Simulation summary

We ran r2SCAN on La4PdCu3(1 0 2) surface in Pm and found that its E_surf is 0.92 J/m2.
We ran r2SCAN on the (10-11) surface of BaCu4As2 in R-3m and found that its E_surf is 0.69 J/m2.
We ran r2SCAN on Ti4VSi3(10-12) surface in P-31m and found that its E_surf is 2.23 J/m2.
When β-BiFeO3(1 2 0) surface in Pnma is calculated with r²SCAN+U, the E_surf is 0.75 J/m2.
When La2Sc2O5(0 1 0) surface in Imma is calculated with r²SCAN+rVV10, the E_surf is 1.29 J/m2.
When B16BiAs8P7(1 0 5) surface in I-4 is calculated with r2SCAN (remark: may be polar), the E_surf is 1.68 J/m2.
We ran r²SCAN+rVV10 on CuCrAs2Se6(1 0 -1) surface in C2 (remark: perhaps lowered by a distortion) and found that its E_surf is 0.36 J/m2.
When NbFeAl(1 2 0) surface in Amm2 is calculated with r2SCAN, the E_surf is 2.35 J/m2.
When Ca2Au6Ge3(21-30) surface in P-62m is calculated with r2SCAN (remark: perhaps lowered by a distortion), the E_surf is 0.78 J/m2.
When Be8Sn7SiAs16(1 0 5) surface in I-4 is calculated with r2SCAN (remark: may be polar), the E_surf is 0.92 J/m2.
We ran r2SCAN on La3CdAlS7(10-10) surface in P6_3 and found that its E_surf is 0.68 J/m2.
When Y3NiPt(0 0 1) surface in P2_1/m (spin polarisation off) is calculated with r2SCAN, the E_surf is 1.06 J/m2.